At the r2SCAN level, an unsaturated bond on a Ga atom bonded to three N atoms, close to the interface of SiO<sub>2</sub> on GaN(1-100) (0.7 Å into the GaN from interface 1, total charge +1, reaction: Ga-H + H on an anion → bare Ga + H2) (remark: one path at one site in one model; the H2 is bound to the site; the end is hardly a minimum; not checked against measurements) shows an E<sub>FS</sub> relative to isolated DB⁰ + H<sub>2</sub>(g) + h⁺ at the GaN VBM of -2.22 eV.